DFT results

SmOBr (P4/nmm) | HSE06 (remark: 4f levels left out) | calculated band gap 5.59 eV
N2 P1 Tl1 (R32) | r²SCAN+rVV10 | volume 12.8 Å³ per atom
SrAg2As2 (I4/mmm) | r²SCAN+rVV10 | net moment 0.00 μB per atom
Ag2InRhF8 (silver indium rhodium fluoride) (Cm) | r²SCAN+rVV10 | density 5.62 g/cm³ | energy above competing phases 65 meV/atom | cohesive energy 3.73 eV/atom